Computed values

1. low-density a-InGaZnO4 (ρ = 5.24 g/cm³), O atom (bonded to 1 Ga and 2 Zn; 3.27 Å from the defect) at interstitial H (charge +1; as a hydroxyl; nearest metals Ga at 2.4 Å, Zn at 2.7 Å, Zn at 2.9 Å, Zn at 2.9 Å and Ga at 3.1 Å): r2SCAN meta-GGA (remark: not checked against measurements; a learned potential made the glass; without the cell's charged background, about 0.2 eV higher per unit of positive charge; with the core hole its sign may differ) O 1s XPS binding energy shift (initial-state approximation) referenced to the mean of all O sites in the defect-free film 0.05 eV, initial-state O 1s core-level binding energy shift relative to the same atom in the defect-free structure -0.01 eV